Simulation summary

crystal, space group, theory, static index of refraction (electronic only), high-frequency relative permittivity, refractive index n (λ = 589 nm), Abbe number (ν_d), photon energy at which the direct absorption coefficient reaches 1 μm⁻¹ [eV], computed energy difference ΔE (absorption onset minus band gap) [eV]
cubic NiMgSrH4, No. 198, r2SCAN shifted to the HSE06 gap, 2.39, 5.73, 2.64, 6.0, 2.93, 0.13